DFT results

- SrZnInCd2 (C2): DFT (PBEsol) volume 24.3 Å³ per atom
- ZnSc2Hf (P4/mmm, tetragonal), on the lattice of MgSc2Hf: r2SCAN meta-GGA resistivity times mean free path, ρλ (in the basal plane) 12.19 10⁻¹⁶ Ω m²